DFT results

r2SCAN ΔSCF on r2SCAN+rVV10 geometries gives a surface Ru atom (bonded to H, 6 Al and 4 Ru, and to C and Ga of the adsorbate; 0.2 Å above the adsorbate-free surface's top heavy atom) beside intact adsorbed GaEt3 on clean RuAl(110) surface (adsorbed at an areal density of 1.00/nm²) (remark: its lab check passed, but had no case like this; partly dissociated, with a bond stretched by over 18%; at best metastable, as a reacted form is lower) a XPS chemical shift of Ru 3d5/2 from the substrate component of 0.13 eV, a Ru 3d5/2 initial-state shift vs. the substrate line of 0.23 eV and a final-state contribution to the Ru 3d5/2 core-level shift relative to the substrate peak of -0.10 eV.